Formula  Case  Functional  Remark  Si 2p3/2 BE (vs. E<sub>vac</sub> of the adsorbate-free surface, one-point calibration to experiment) [eV]  ΔE<sub>B</sub>(Si 2p3/2) relative to the substrate line [eV]
Si(100)-(2×1) with one NH<sub>2</sub> and one H coadsorbed on each dimer in a non-alternating arrangement along the row  surface Si atom (bonded to N and 2 Si, and to O of the adsorbate; 1.5 Å below the adsorbate-free surface's top heavy atom) beside reacted acetic acid (inserted into a surface Si-Si bond), coverage 0.85 per nm²  PBEsol ΔSCF on r2SCAN+rVV10 geometries  other products may be lower  104.64  1.25